{"formula": "CaF2(111) surface", "case": "ligand transfer F* + SiHCl(CH3)2 → Cl* + SiHF(CH3)2, which hands Cl to a top Ca atom (originally bonded to 7 F), 1.52 nm² cell", "xc": "r²SCAN+rVV10", "Cl-Ca separation at the saddle point (bond formed in the reaction) [Å]": 2.86, "Si-F separation at the saddle point (bond formed in the reaction) [Å]": 1.84, "Si-Cl separation at the saddle point (bond broken in the reaction) [Å]": 2.29, "F-Ca separation at the saddle point (bond broken in the reaction) [Å]": 2.75, "lower bound on the magnitude of the transition-state imaginary frequency [cm^-1]": 66}